DFT results

crystal & case & theory & remark & result \\
\hline
amorphous InGaZnO4 with 6.9 OH per nm² & N atom (bonded to 2 H and C, and to Ga of the surface; donating an H bond to O) of intact adsorbed aniline, coverage 0.86 per nm² & PBEsol ΔSCF on r²SCAN+rVV10 geometries & its lab check passed, but had no case like this; one small patch, and a learned potential made the glass; the surface is metastable, as it has a lower form & N 1s XPS binding energy referred to the vacuum level of the surface before adsorption and calibrated to a single measured peak 404.96 eV \\
bare cubic TaN(100), distorted & surface N atom (bonded to 5 Ta, and to Mo of the adsorbate; 0.6 Å below the adsorbate-free surface's top heavy atom) beside intact adsorbed MoO2Cl2, coverage 0.65 per nm² & PBEsol ΔSCF on r²SCAN+rVV10 geometries & its lab check passed, but had no case like this; the thin slab distorts; the surface is metastable, as it has a lower form; the slab is probably too thin, so it may be 0.4 eV off & N 1s core-level binding energy relative to E$_{F}$ (calibrated against one experimental peak) 398.24 eV; E$_{B}$(N 1s) − E$_{B}$(substrate N 1s) -0.39 eV \\
TiN(111)/o-Hf$_{0.5}$Zr$_{0.5}$O$_{2}$/TiN(111) capacitor with 5.6 excess O atoms/nm² & N atom (bonded to 6 Ti at 2.06 to 2.16 Å; 1.0 Å into the electrode from the electrode's outer plane that the polarization points towards) in a stack & r²SCAN ΔSCF & atoms' shifts narrowly missed their lab check; one small model of the interface; the oxide has a head-to-head domain wall & N 1s core-level binding energy referenced to E$_{F}$ and calibrated against one experimental peak 397.64 eV; N 1s core-level shift relative to the mean binding energy inside the electrode 0.67 eV \\
β-Si3N4(0001) with 6.0 Si-H and 6.0 NH per nm² & surface N atom (bonded to H and 2 Si; 0.2 Å below the surface's top heavy atom; one of 9 alike) & r²SCAN ΔSCF on r²SCAN+rVV10 geometries & its lab check passed, but had no case like this & vacuum-referenced N 1s core-level binding energy calibrated against one experimental peak 402.17 eV; E$_{B}$(N 1s) − E$_{B}$(substrate N 1s) 0.68 eV; N 1s CLS in the initial-state approximation, relative to the substrate peak 0.28 eV; final-state contribution to the N 1s core-level shift relative to the substrate peak 0.40 eV \\
adsorbate-free Ru(0001) & N atom (in N2; bonded to N, and to Ru of the surface) of reacted N2O (split into N2 (on Ru) and O (on Ru)), coverage = 0.99/nm2 & PBEsol ΔSCF on r²SCAN+rVV10 geometries & other products may be lower & N 1s core-level binding energy relative to E$_{F}$ (calibrated against one experimental peak) 400.31 eV \\
Mo(110), with half a layer of O in threefold hollows (2×1) & N atom (in C8H24N4Ta; bonded to 2 C and Ta, and to Mo of the surface) of reacted Ta(NMe2)5 (split into C8H24N4Ta (on Mo and O) and C2H6N (on Mo)), coverage 0.89 per nm² & r²SCAN ΔSCF on r²SCAN+rVV10 geometries & its lab check passed, but had no case like this; other products may be lower & N 1s core-level binding energy relative to E$_{F}$ (calibrated against one experimental peak) 398.66 eV \\
gaseous tris(dimethylamido)(isopropyl)tin (Sn(iPr)(NMe2)3) & N atom (bonded to 2 C and Sn; one of 3 alike), isolated molecule & RPBE ΔSCF on r²SCAN+rVV10 geometries & - & vacuum-referenced N 1s core-level binding energy calibrated against one experimental peak 403.10 eV; ΔE$_{B}$(N 1s) relative to N bound to 3 H in NH$_{3}$(g) -2.42 eV \\
bare Rh(111) & N atom (bonded to N) of intact adsorbed N2, coverage 1.01 per nm² & r²SCAN ΔSCF on r²SCAN+rVV10 geometries & - & N 1s core-level binding energy relative to E$_{F}$ (calibrated against one experimental peak) 398.96 eV \\
clean (010) face of orthorhombic NiSi (Pnma, shortest axis b) & N atom (bonded to 2 N, and to Si of the surface) of intact adsorbed benzotriazole, coverage = 0.89/nm2 & r²SCAN ΔSCF on r²SCAN+rVV10 geometries & its lab check passed, but had no case like this; the thin slab distorts; the surface is metastable, as it has a lower form & N 1s core-level binding energy relative to E$_{F}$ (calibrated against one experimental peak) 399.46 eV \\
CH$_{3}$-functionalized a-SiO$_{2}$ with 4.1 Si-CH$_{3}$ sites per nm² & N atom (in a molecule with no bond to the surface; bonded to C and N) of intact adsorbed 1,2,4-triazole, coverage = 0.69/nm2 & PBEsol ΔSCF on r²SCAN+rVV10 geometries & its lab check passed, but had no case like this; one small patch, and a learned potential made the glass & N 1s XPS binding energy referred to the vacuum level of the surface before adsorption and calibrated to a single measured peak 404.12 eV \\
adsorbate-free W(110) & N atom (in C6H17N3Si; bonded to 2 C and Si) of reacted SiH(NMe2)3 (split into C6H18N3Si (on W) and H (on W)), coverage = 0.88/nm2 & r²SCAN ΔSCF on r²SCAN+rVV10 geometries & its lab check passed, but had no case like this; other products may be lower; the hole is probably overscreened in this small cell & N 1s core-level binding energy relative to E$_{F}$ (calibrated against one experimental peak) 398.52 eV \\
hydroxylated monoclinic HfO2(-111), with 2.3 terminal OH and 2.3 bridging OH per nm² & N atom (in C10H24MoN3; bonded to 2 C and Mo, and to Hf of the surface) of the adsorbed product of the step O-H* + Mo(NtBu)2(NMe2)2 → O-Mo(NtBu)2(NMe2)* + HNMe2, coverage 0.76 per nm² & r²SCAN ΔSCF on r²SCAN+rVV10 geometries & its lab check passed, but had no case like this; the product may have lower forms & N 1s XPS binding energy referred to the vacuum level of the surface before adsorption and calibrated to a single measured peak 403.30 eV \\
TiN(111), with a full layer of O in the places of the next N, and H on one O in three & N atom (in H5N2, which has no bond to the surface; bonded to 2 H and N; donating an H bond to O) of reacted N2H4 (turned into H5N2 (with H from the slab, with no bond to the surface)), coverage 1.08 per nm² & RPBE ΔSCF on r²SCAN+rVV10 geometries & its lab check passed, but had no case like this; an idealized termination; other products may be lower; the hole is probably overscreened in this small cell; a charge-transfer final state, so the main line may lie higher & N 1s core-level binding energy relative to E$_{F}$ (calibrated against one experimental peak) 401.31 eV; E$_{B}$(N 1s) − E$_{B}$(substrate N 1s) 4.09 eV \\
adsorbate-free Cu(100) & N atom (bonded to 2 C, and to Cu of the surface) of intact adsorbed pyridine, coverage = 0.99/nm2 & PBEsol ΔSCF on r²SCAN+rVV10 geometries & its lab check passed, but had no case like this & N 1s core-level binding energy relative to E$_{F}$ (calibrated against one experimental peak) 398.15 eV \\
bare AlN(10-10) & surface N atom (bonded to 3 Al, and to B of the adsorbate; level with the adsorbate-free surface's top heavy atom) beside reacted BCl3 (split into BCl2 (on Al and N) and Cl (on Al)), coverage 1.08 per nm² & HSE06 ΔSCF on r²SCAN+rVV10 geometries & its lab check passed, but had no case like this; other products may be lower & N 1s XPS binding energy referred to the vacuum level of the surface before adsorption and calibrated to a single measured peak 402.93 eV; E$_{B}$(N 1s) − E$_{B}$(substrate N 1s) 1.81 eV \\
bare RuAl(110) & N atom (bonded to 2 C and Zr, and to Al of the surface) of intact adsorbed ZrCp(NMe2)3, coverage 1.00 per nm² & PBEsol ΔSCF on r²SCAN+rVV10 geometries & its lab check passed, but had no case like this & N 1s core-level binding energy relative to E$_{F}$ (calibrated against one experimental peak) 398.56 eV \\
adsorbate-free Ir(111) & N atom (in C6H18HfN3; bonded to 2 C and Hf, and to Ir of the surface; one of 2 alike) of the adsorbed product of the step Hf(NMe2)4 → Hf(NMe2)3* + NMe2*, coverage = 0.98/nm2 & r²SCAN ΔSCF on r²SCAN+rVV10 geometries & its lab check passed, but had no case like this; the product may have lower forms & N 1s core-level binding energy relative to E$_{F}$ (calibrated against one experimental peak) 398.59 eV \\
bare C54-TiSi2(001) & N atom (bonded to O and N, and to Si and Ti of the surface) of intact adsorbed N2O, coverage 0.64 per nm² & RPBE ΔSCF on r²SCAN+rVV10 geometries & its lab check passed, but had no case like this; the thin slab distorts; the surface is metastable, as it has a lower form; at best metastable, as a reacted form is lower & N 1s core-level binding energy relative to E$_{F}$ (calibrated against one experimental peak) 399.96 eV \\
OH-terminated amorphous Al$_{2}$O$_{3}$ (7.2 OH nm⁻²) & N atom (in C8H25MoN4; bonded to H, 2 C and Mo; donating an H bond to O) of reacted Mo(NMe2)4 (turned into C8H25MoN4 (with H from the slab, on O)), coverage = 0.90/nm2 & r²SCAN ΔSCF on r²SCAN+rVV10 geometries & its lab check passed, but had no case like this; one small patch, and a learned potential made the glass; the surface is metastable, as it has a lower form; other products may be lower & N 1s XPS binding energy referred to the vacuum level of the surface before adsorption and calibrated to a single measured peak 404.92 eV \\
GaN(10-10), with one NH2 on each top Ga and one H on each top N & surface N atom (bonded to H and Ga, and to Si of the adsorbate; accepting an H bond from N, donating an H bond to N; 0.1 Å above the adsorbate-free surface's top heavy atom) beside the adsorbed product of the step N-H* + SiMe3(NMe2) → N-SiMe3* + HNMe2, coverage 1.01 per nm² & HSE06 ΔSCF on r²SCAN+rVV10 geometries & its lab check passed, but had no case like this; the product may have lower forms & N 1s XPS binding energy referred to the vacuum level of the surface before adsorption and calibrated to a single measured peak 401.36 eV; E$_{B}$(N 1s) − E$_{B}$(substrate N 1s) 0.18 eV \\
bare wurtzite ZnO(10-10) & N atom (in C6H18HfN3; bonded to 2 C and Hf, and to Zn of the surface; one of 2 alike) of the adsorbed product of the step Hf(NMe2)4 → Hf(NMe2)3* + NMe2*, coverage 0.75 per nm² & PBEsol ΔSCF on r²SCAN+rVV10 geometries & its lab check passed, but had no case like this; the product may have lower forms & N 1s XPS binding energy referred to the vacuum level of the surface before adsorption and calibrated to a single measured peak 403.73 eV \\
adsorbate-free Pt(111) & N atom (in C2H6N; bonded to 2 C, and to 2 Pt of the surface) of the adsorbed product of the step SiMe3(NMe2) → SiMe3* + NMe2*, coverage = 0.94/nm2 & r²SCAN ΔSCF on r²SCAN+rVV10 geometries & its lab check passed, but had no case like this; the program warned about the relaxation's electronic state; the product may have lower forms & N 1s core-level binding energy relative to E$_{F}$ (calibrated against one experimental peak) 398.49 eV \\
Si(100)-2×1 surface saturated with H–Si–Si–OH dimers, all oriented the same way within a row & N atom (in C2H6N; bonded to 2 C, and to Si of the surface) of reacted Sn(NMe2)4 (split into C6H19N3Sn (with H from the slab, on Si) and C2H6N (on Si)), coverage = 0.85/nm2 & PBEsol ΔSCF on r²SCAN+rVV10 geometries & its lab check passed, but had no case like this; other products may be lower & N 1s XPS binding energy referred to the vacuum level of the surface before adsorption and calibrated to a single measured peak 403.02 eV \\
metal-insulator-metal stack of monoclinic (001) HfO$_{2}$ with (111) TiN electrodes & mean line of the regular N atoms inside the electrode in a stack & r²SCAN ΔSCF & one small model of the interface & N 1s core-level binding energy referenced to E$_{F}$ and calibrated against one experimental peak 397.08 eV \\